Calculated properties

DFT-r2SCAN gives the Si-doped Σ17(530)[001] symmetric tilt grain boundary in bcc W (interstitial site, solute coverage 3.42 atoms/nm²) (remark: the solute changed the boundary's structure) a nearest-neighbour Si–W spacing (minimum) of 2.44 angstrom, a Bader charge qB of the Si impurity of -0.47 e and an additional expansion perpendicular to the boundary plane vs. the clean boundary of 0.31 angstrom.
G0W0@ωB97X-D3(BJ)//ωB97X-D3(BJ) predicts that gaseous Si(NiPr2) (name: (diisopropylamido)silicon) (remark: not checked against measurements) has a binding energy of the occupied level numbered 13 from the HOMO, degenerate sets counted once of 16.0 eV, a binding energy of the occupied level numbered 14 from the HOMO, degenerate sets counted once of 16.8 eV, a binding energy of the occupied level numbered 15 from the HOMO, degenerate sets counted once of 18.8 eV, a binding energy of the occupied level numbered 16 from the HOMO, degenerate sets counted once of 20.0 eV, a binding energy of the occupied level numbered 17 from the HOMO, degenerate sets counted once of 22.5 eV and a binding energy of the occupied level numbered 18 from the HOMO, degenerate sets counted once of 23.5 eV.
detailed balance with unit sticking on optB88-vdW//rev-vdW-DF2 predicts that CH3C(CH2)NH2* on Al-terminated NiAl(100) (remark: the same calculation in rev-vdW-DF2 missed its lab check on binding energies) has a lg(k_des/s⁻¹) at T = 200 °C of -8.9, a lg(k_des/s⁻¹) at T = 300 °C of -4.1 and a lg(k_des/s⁻¹) at T = 400 °C of -0.7.
DFT-HSE06 predicts that interstitial O next to interstitial O in cubic Y2O3 (space group Ia-3) (charge +1, spin 1/2, about C1 symmetry, nucleus: O with 1 O at 1.46 Å and 3 Y at 2.22 to 2.37 Å, part of the defect, 3.72 Å from the atom with the most spin) has a ¹⁷O HFC principal value Aii (lowest in magnitude) of 0.28 MHz, a principal component of A(¹⁷O) with the second-largest magnitude of -0.35 MHz, a largest-magnitude principal value of the ¹⁷O hyperfine tensor of 0.58 MHz and an A_iso^core(¹⁷O) of 0.05 MHz.
HSE06 (partly with r2SCAN force constants) + T-matrix and Boltzmann transport gives a Co interstitial defect in zinc-blende GaAs (space group F-43m) (charge state +1, 2 unpaired electrons, free-carrier scattering neglected, defect concentration 1 × 10²⁰ cm⁻³) (remark: the same calculation in r2SCAN missed its lab check on dopants that give free carriers; the defect's scattering is probably a little low; leaves out scattering by the defect's spin or reorientation) a mean phonon-defect scattering rate τ⁻¹ at a frequency of 0.5 THz of 0.011 ns⁻¹, a mean phonon-defect scattering rate τ⁻¹ at a frequency of 1 THz of 0.23 ns⁻¹, a mean phonon-defect scattering rate τ⁻¹ at a frequency of 1.5 THz of 2.0 ns⁻¹, a mean phonon-defect scattering rate τ⁻¹ at a frequency of 2 THz of 12 ns⁻¹, a mean phonon-defect scattering rate τ⁻¹ at a frequency of 3 THz of 22 ns⁻¹ and a mean phonon-defect scattering rate τ⁻¹ at a frequency of 4 THz of 6.4 ns⁻¹.
DFT-r2SCAN predicts that an O atom (bonded to 2 Ga and 1 Zn; 2.85 Å from the defect) at an O vacancy holding two H (charge +2; as one H on metal and a hydroxyl; the missing O was bonded to 1 In, 1 Ga and 1 Zn; nearest metals Zn at 1.9 Å, Ga at 2.1 Å, In at 2.9 Å, Ga at 3.3 Å and Ga at 3.3 Å) in non-crystalline In–Ga–Zn oxide with [In]:[Ga]:[Zn] = 1:2:1 (remark: such values missed their lab check; a learned potential made the glass) has a ¹⁷O NMR quadrupolar coupling parameter C_Q of 4.82 MHz and an asymmetry parameter η of the electric field gradient tensor of 0.73.
HSE06 on r2SCAN geometries predicts that a Zn atom (bonded to 4 O; 3.31 Å from the defect) at an O vacancy holding two H (charge +2; as one H on metal and a hydroxyl; the missing O was bonded to 4 Zn; nearest metals Zn at 1.9 Å, Zn at 1.9 Å, Zn at 2.0 Å, Zn at 2.0 Å and Ga at 3.6 Å) in amorphous In-Ga-Zn oxide (In:Ga:Zn = 5:1:6) (remark: such values missed their lab check; a learned potential made the glass) has a C_Q(⁶⁷Zn) of 22.9 MHz.
r2SCAN+rVV10 on rev-vdW-DF2 geometries gives an ordered monolayer of C6H6O (R-OH → RO* + H*, R = phenyl, H* on a surface anion) on bare MgO(100) (3.25 molecules per nm², 2 per cell) (remark: this kind of calculation missed its lab check; such changes were mostly too negative; protons moved, so the layer isn't quite the equation's product) a vacuum level shift ΔE_vac on coating, excluding band bending of 0.66 eV.
r2SCAN+rVV10 + harmonic transition-state theory on rescaled r2SCAN geometries and vibrations predicts that N diffusing interstitially in Ti (space group P63/mmc) (highest-D direction, (001) in-plane, exposed to NH3 and H2 each at 1 bar, Henrian behavior and no compound precipitation assumed) (remark: the same calculation in r2SCAN missed its lab check on diffusivities; beyond the dilute limit, so only a formal value) has a log10 P (permeability in atoms/m/s, T = 100 °C) of 40.5, a log10 P (permeability in atoms/m/s, T = 400 °C) of 33.3 and a log10 P (permeability in atoms/m/s, T = 800 °C) of 30.2.
r2SCAN on r2SCAN+rVV10 geometries gives an O atom (in C5H7O2; bonded to C, and to Ti of the surface; one of 2 alike) of reacted acetylacetone (enol) (split into C5H7O2 (on Ti) and H (on O)) on bare rutile TiO2(110) (coverage 0.87 per nm²) (remark: other products may be lower) an initial-state Bader charge of O (no core hole) of -1.22 e, a Q_Bader of O (final state, incl. core-hole charge) of -0.74 e, an adsorbate's uptake of Bader electrons in response to core ionisation (overstates the charge transfer) of 0.27 and a peak-to-peak variation of the initial-state oxygen 1s shift among like atoms of 0.06 eV.
harmonic transition-state theory on optB88-vdW//rev-vdW-DF2 predicts that the Ta(CH3)3Cl2* + H* → Ta(CH3)2Cl2* + CH4* step on Si-terminated TaSi2(10-12) bearing a H precoverage of 13.8 atoms per nm² (in-plane cell area 1.53 nm²) (remark: the same calculation in rev-vdW-DF2 missed its lab check on clean surfaces' barriers; the surface itself rearranges; the layer rearranges into a higher form than its reference, and a lower one may exist; may be too fast, as any rise to the separated fragments isn't counted) has a 200 °C forward rate constant per site at unit coverages, log10(k/s⁻¹) of -3.1, a 300 °C forward rate constant per site at unit coverages, log10(k/s⁻¹) of -0.5 and a 400 °C forward rate constant per site at unit coverages, log10(k/s⁻¹) of 1.4.
r2SCAN+rVV10 predicts that polar orthorhombic (Pca21) HfO2 with Se on 3.12% of the anion sites (no applied stress or strain, modeled with a Hf32O62Se2 cell) has a crystal volume per cation-sublattice site of 33.82 Å³ and a d_polar, anion average, referenced to fluorite sites of 0.334 angstrom.
DFT-r2SCAN gives an O atom (bonded to 2 In and 2 Ga; 2.64 Å from the defect) at an O vacancy (charge +2; the missing O was bonded to 3 Ga; nearest metals Ga at 1.8 Å, Ga at 2.1 Å, Ga at 2.8 Å, In at 3.1 Å and Ga at 3.5 Å) in amorphous In-Ga-O with In:Ga = 1:2 (remark: not checked against measurements; a learned potential made the glass; without the cell's charged background, about 0.2 eV higher per unit of positive charge; with the core hole its sign may differ) an O 1s XPS binding energy shift (initial-state approximation) referenced to the mean of all O sites in the defect-free film of -0.08 eV and an O 1s binding energy shift without final-state effects, relative to the same atom in the absence of the defect of 0.21 eV.
ωB97M-V//ωB97X-D3(BJ) gives gaseous Cr(CO)5(OH2)⁺ (cation of: aquapentacarbonylchromium) a ground-state spin multiplicity (2S + 1) of 2.
DFT-HSE06 gives Co on Al's site in wurtzite AlN (space group P63mc) (charge 0, spin 2, about Cs symmetry, nucleus: N with 3 Al at 1.88 to 1.91 Å and 1 Co at 1.93 Å, 1.93 Å from the atom with the most spin, mean of 3 alike) a smallest-magnitude principal value of the ¹⁴N hyperfine tensor of 3.58 MHz, a ¹⁴N A-tensor eigenvalue of intermediate magnitude of 4.50 MHz, a largest-magnitude principal value of the ¹⁴N hyperfine tensor of 8.41 MHz and a part of the ¹⁴N hyperfine constant a_iso due to core-electron spin polarization of -2.39 MHz.
PBE0-D3(BJ)/SMD//B3LYP-D4 predicts that the oxidative attack of peracetic acid on the Si–Ge bond of Si(GeH3)(OH)F–GeH3 (a cluster mimicking SiGe) in aqueous medium (3 more waters included explicitly, 1 mol dm⁻³ etchant, oxidation proceeds stepwise) (remark: this method missed its lab check; ωB97M-V's barriers for Ge and SiGe are far above those from measured etch rates) has an activation free energy at 25 °C (largest rise from the reactants or any earlier minimum) of 54.5 kJ/mol and a log10 of the pseudo-first-order Eyring rate constant per bond in s⁻¹ at 25 °C and 1 mol/L etchant of 3.2.
optB88-vdW//rev-vdW-DF2 gives the reaction HCOOH* → HCO* + OH* on Rh(111) precovered with 1.3 hfac per nm² (1.57 nm² cell, hfac: hexafluoroacetylacetonate) (remark: the same calculation in rev-vdW-DF2 missed its lab check on clean surfaces' barriers; the barrier may be too high, as the path starts above the reactants' lowest state) an activation energy (Ea) relative to the adsorbed reactant state of 0.58 eV and a reverse Ea relative to isolated adsorbed products of 0.63 eV.
ωB97M-V/C-PCM//B3LYP-D4 gives HF attack on the Si-O bond of the cluster Si(OH)3-OC2H5 representing deposited SiO2, aqueous phase (3 added explicit waters, c(etchant) = 1 mol/L, along the associative path) (remark: this method missed its lab check; the change with temperature is unreliable) a log10 of the pseudo-first-order Eyring rate constant per bond in s⁻¹ at 80 °C and 1 mol/L etchant of 0.6.
LC-ωPBE gives an unsaturated bond on a Si atom bonded to three other Si atoms, close to the interface of SiO2 on Si(001), model 3 (0.8 Å into the Si from interface 2, total charge 0, reaction: Si• + NH3 → Si-NH2 + H) (remark: one path at one site in one model; the bonds that change differ from those named; the released atom ends up bonded, not free; the products have a lower arrangement; not checked against measurements) a ΔEFS vs. DB⁰ + NH3(g) of 0.87 eV.
rev-vdW-DF2 gives cyclo[C(CH3)CH2CH2CHCH] on the Si-terminated (021) surface of ZrSi2 (c < a < b setting) a Bader charge on the adsorbate (net) of -0.63 e, a ΔΦ (after minus before adsorption) at one adsorbate per 0.92 nm² of -0.85 eV and a wavenumber of the stiffest harmonic adsorbate mode of 3073 cm⁻¹.
DD-PBE0 on HSE06 geometries predicts that an Al–Hf defect pair (Al(Ge)–Hf(Ge)) in quartz-type GeO2 (charge 0, spin 1/2, about C1 symmetry, nucleus: O with 1 Ge at 1.74 Å and 1 Al at 1.75 Å, 2.46 Å from the atom with the most spin) (remark: HSE06, which gave the structure, may spread the hole too far; the sign means little, as η is near 1) has an electric quadrupole interaction constant eQV_zz/h of O-17 of 3.95 MHz.
DFT (LDA) gives a HfSSe/HfS2 van der Waals bilayer sliding from AbC AcB to AbC BaC stacking, upper HfSSe layer with Se facing HfS2, S facing vacuum and Hf in between (registry given bottom first, anions in caps, strained to a shared lattice constant a) (remark: not checked against measurements) a max. interlayer shear stress τ_max leaving AbC AcB stacking order of 281 MPa.
CCSD(T)//ωB97X-D3(BJ) predicts that the gas-phase ion-pair dissociation e⁻ + WF4(OH) → WF3(OH)⁺ + F⁻ + e⁻ (remark: not checked against measurements) has a 0 K thermochemical threshold energy of 9.81 eV.
ωB97M-V/SMD//B3LYP-D4 predicts that the second transition state in the aqueous cleavage of the Si-N bond of Si(OPO(OH)2)(OH)2-NHSiH3 (a cluster model of nitride in phosphoric acid) by H3PO4 with H3O⁺ (3 further explicit waters, etchant at 1 mol/L, its parts already together, associative path; at this point: Si-N breaks) has a Si(central)–N(leaving) Wiberg index of 0.14, an intrinsic atomic orbital (IAO) charge on the Si center of 1.92 e and a net atomic charge of the leaving N from IAO population analysis of -0.99 e.
optB86b-vdW on r2SCAN geometries predicts that a Be interstitial defect in Co1 Si2 (space group Fm-3m) (remark: not checked against measurements) has a Be defect formation energy (reference: elemental bulk Be) of 0.72 eV.
DFT-HSE06 predicts that Cl on O's site next to a vacancy of O in monoclinic ZrO2 (space group P21/c) (charge 0, spin 1/2, on the O site with 3 Zr at a mean 2.09 Å and the O site with 3 Zr at a mean 2.09 Å, about C1 symmetry, nucleus: O with 4 Zr at 2.14 to 2.27 Å, 3.78 Å from the atom with the most spin) has an a_iso(¹⁷O) of -1.55 MHz, an anisotropic ¹⁷O hyperfine coupling constant b (A∥ = a + 2b) of -2.42 MHz, an electric quadrupole interaction constant eQV_zz/h of O-17 of -0.55 MHz, a ηQ of 0.33, a net unpaired spin inside the atomic Voronoi polyhedron of 0.030 electrons and a p contribution to the site's PAW-sphere spin magnetisation of 0.008 electrons.
collision-limit rate theory on ωB97M-V//ωB97X-D3(BJ) predicts that the bimolecular gas-phase abstraction step Br + Al(C2H5)3 → Al(CH3CH)(C2H5)2 + HBr (remark: no saddle was found, and the real rate may be far lower; the pair may be trapped as a complex) has a log10 of an upper bound on the high-pressure-limit rate coefficient in cm³ molecule⁻¹ s⁻¹ at 100 °C of -11.6, a log10 of an upper bound on the high-pressure-limit rate coefficient in cm³ molecule⁻¹ s⁻¹ at 200 °C of -10.7, a log10 of an upper bound on the high-pressure-limit rate coefficient in cm³ molecule⁻¹ s⁻¹ at 300 °C of -10.2 and a log10 of an upper bound on the high-pressure-limit rate coefficient in cm³ molecule⁻¹ s⁻¹ at 400 °C of -9.8.
PBEsol ΔSCF on r2SCAN+rVV10 geometries gives an O atom (in C6H15O3Ti; bonded to H and Ti; accepting an H bond from O, donating an H bond to O) of the adsorbed product of the step O-Ti(OiPr)3* + H2O → O-Ti(OH)(OiPr)2* + iPrOH (earlier: Ti(OiPr)4 binds at O-H and loses OiPr as iPrOH) on non-crystalline Ta2O5 carrying 4.7 OH per nm² of surface (coverage 0.79 × 10¹⁴ cm⁻²) (remark: not checked against measurements; one small patch, and a learned potential made the glass; the surface is metastable, as it has a lower form; the product may have lower forms) a shift in O 1s core ionisation energy relative to oxygen attached to 2 H in H2O gas of -4.50 eV.
DFT-r2SCAN predicts that Ge1 Ni1 (space group Pnma) (MnP prototype, b < a < c setting, [001] tensile loading, other stresses relaxed to zero) has a true axial stress σt under 8.1% tensile strain of 7.02 GPa, a true axial stress σt under 8.5% tensile strain of 7.14 GPa, a true axial stress σt under 8.8% tensile strain of 7.03 GPa, a true axial stress σt under 9.1% tensile strain of 6.46 GPa, a true axial stress σt under 9.4% tensile strain of 1.06 GPa and a true axial stress σt under 10% tensile strain of 1.61 GPa.
DFT-r2SCAN predicts that a Zn atom (bonded to 4 O; 3.91 Å from the defect) at an O vacancy holding one H (charge -1; as H on metal; the missing O was bonded to 2 Ga and 1 Zn; nearest metals Ga at 1.5 Å, Ga at 1.5 Å, Zn at 2.1 Å, Zn at 3.5 Å and Zn at 3.6 Å) in non-crystalline In–Ga–Zn oxide with [In]:[Ga]:[Zn] = 1:4:1 (remark: not checked against measurements; a learned potential made the glass; metals trap two of the electrons, and in HSE06 such forms are almost never as stable as charge +1; without the cell's charged background, about 0.2 eV higher per unit of positive charge; with the core hole its sign may differ) has a Zn 1s XPS binding energy shift (initial-state approximation) referenced to the mean of all Zn sites in the defect-free film of -0.38 eV and a Zn 1s binding energy shift without final-state effects, relative to the same atom in the absence of the defect of -0.10 eV.
rev-vdW-DF2 on r2SCAN+rVV10 geometries gives the reaction Si-O + HBr → Si-Br + H-O of one molecule with one Si-O bond in B/P co-doped amorphous silica (3 B and 2 P per 14 Si, Si28B6P4O75 supercell) (attack at the Si of one SiO4 unit, 1.63 Å bond taken as typical, leaving O shared by 2 Si with a bridging angle of 141°) (remark: the same calculation in r2SCAN+rVV10 missed its lab check on reaction energies; the glass is a bond-switching model) a ΔEr with respect to the isolated gas molecule and the empty glass host (exothermic if < 0) of 0.72 eV.
harmonic transition-state theory on rev-vdW-DF2 gives the reaction CH4* → CH3* + H* on Ru/Si-terminated CsCl-type RuSi(110) precovered with 8.2 CH3 per nm² (0.97 nm² cell) (remark: this method missed its lab check on clean surfaces' barriers; the surface itself rearranges; the barrier may be too high, as the path starts above the reactants' lowest state; the layer rearranges into a higher form than its reference, and a lower one may exist) a log10 kf(200 °C) in s⁻¹ of -10.4, a log10 kf(300 °C) in s⁻¹ of -6.9 and a log10 kf(400 °C) in s⁻¹ of -4.4.